First-principles data

BaCu(PO₄)F (space group P2₁2₁2₁); r2SCAN shifted to the HSE06 gap; energy at which direct absorption first reaches 1 per micrometre 3.99 eV; calculated energy difference ΔE (absorption onset minus band gap) 0.03 eV; energy at which direct absorption first reaches 10 per micrometre 5.16 eV; absorption coefficient at 589 nm from direct transitions 0.00 per μm; maximum theoretical PV efficiency for a 0.5-micrometer-thick absorber (direct absorption only) 0.0 %
Ru(NH₃)₂(NO)Cl₃ (space group P2₁/c); r2SCAN+rVV10 shifted to the HSE06 gap; energy at which direct absorption first reaches 1 per micrometre 3.66 eV; calculated energy difference ΔE (absorption onset minus band gap) 0.21 eV; energy at which direct absorption first reaches 10 per micrometre 4.37 eV; absorption coefficient at 589 nm from direct transitions 0.00 per μm; maximum theoretical PV efficiency for a 0.5-micrometer-thick absorber (direct absorption only) 0.7 %
Mg30MnCrO32 (space group P4/mmm); r2SCAN+U shifted to the HSE06 gap; energy at which direct absorption first reaches 1 per micrometre 4.82 eV; calculated energy difference ΔE (absorption onset minus band gap) 2.10 eV; energy at which direct absorption first reaches 10 per micrometre 7.02 eV; absorption coefficient at 589 nm from direct transitions 0.00 per μm; maximum theoretical PV efficiency for a 0.5-micrometer-thick absorber (direct absorption only) 0.2 %
C₆H₁₆N₂O₆P₂Pb (space group C2/c); r2SCAN shifted to the HSE06 gap+SOC; energy at which direct absorption first reaches 1 per micrometre 5.02 eV; calculated energy difference ΔE (absorption onset minus band gap) 0.44 eV; energy at which direct absorption first reaches 10 per micrometre 5.15 eV; absorption coefficient at 589 nm from direct transitions 0.00 per μm; maximum theoretical PV efficiency for a 0.5-micrometer-thick absorber (direct absorption only) 0.0 %
KY(SeO₃)₂ (space group Pnma); r2SCAN shifted to the HSE06 gap; energy at which direct absorption first reaches 1 per micrometre 5.91 eV; calculated energy difference ΔE (absorption onset minus band gap) 0.20 eV; energy at which direct absorption first reaches 10 per micrometre 6.07 eV; absorption coefficient at 589 nm from direct transitions 0.00 per μm; maximum theoretical PV efficiency for a 0.5-micrometer-thick absorber (direct absorption only) 0.0 %
orthorhombic perovskite cesium lead chloride; r2SCAN+rVV10 shifted to the HSE06 gap; energy at which direct absorption first reaches 1 per micrometre 3.21 eV; calculated energy difference ΔE (absorption onset minus band gap) 0.08 eV; energy at which direct absorption first reaches 10 per micrometre 3.92 eV; absorption coefficient at 589 nm from direct transitions 0.00 per μm; maximum theoretical PV efficiency for a 0.5-micrometer-thick absorber (direct absorption only) 2.7 %
RaPb2BrF5 (space group P4/nmm); r2SCAN shifted to the HSE06 gap; energy at which direct absorption first reaches 1 per micrometre 4.61 eV; calculated energy difference ΔE (absorption onset minus band gap) 0.36 eV; energy at which direct absorption first reaches 10 per micrometre 5.01 eV; absorption coefficient at 589 nm from direct transitions 0.00 per μm; maximum theoretical PV efficiency for a 0.5-micrometer-thick absorber (direct absorption only) 0.0 %
PaO₂F (space group P3m1); r2SCAN shifted to the HSE06 gap; energy at which direct absorption first reaches 1 per micrometre 5.12 eV; calculated energy difference ΔE (absorption onset minus band gap) 0.37 eV; energy at which direct absorption first reaches 10 per micrometre 5.21 eV; absorption coefficient at 589 nm from direct transitions 0.00 per μm; maximum theoretical PV efficiency for a 0.5-micrometer-thick absorber (direct absorption only) 0.0 %